In₃PAsSb in Pm, biaxially strained by +1% in the (001) plane by LDA => strain energy Es 2.074 meV per atom, ⟨σ∥⟩ (tension positive) 1.139 GPa